The (101) surface of ZnMo2O4 (Fd-3m) was studied in r²SCAN+U (remark: may be polar), where its surface energy equals 1.68 J/m². GaSnSb(11-23) (No. 194) was studied in r²SCAN+rVV10, where its surface energy equals 0.75 J/m².